Calculated properties

Cd4SSe3 (Amm2), S_i (q = 0) center, relative to the pure elements, supercell of 32 atoms by r2SCAN+D3(BJ)-ATM (remark: doubtful: it includes the strain energy of another functional's geometry) => formation enthalpy 1.06 eV